Calculated properties

* BP [P-6m2], +2% biaxial strain in the (0001) plane: LDA frequency of the lowest Γ-point optical mode (negative values denote imaginary frequencies) 41.28 1/cm